DFT results

With LAK on r2SCAN+rVV10 geometries, we obtain for 2H-phase WS2 (P63/mmc) with 3.12% V-for-W substitution (dopant concentration 5.7×10²⁰ cm⁻³) (bulk layered crystal, periodic array of neutral dopants, at the undoped r2SCAN+rVV10 lattice, no spin-orbit coupling) (remark: not checked against measurements) a center of gravity of the vanadium d level in the conduction band referenced to the valence band maximum of 1.76 eV, a lower edge of the resonant V d level in the CB with respect to the VBM of 1.56 eV, an upper edge of the vanadium d resonance in the conduction band with respect to the valence-band maximum of 1.90 eV, a V d-level occupancy (level in the CB) of 0.0 % and a V site-projected character of the CB-resonant V d state of 30 %.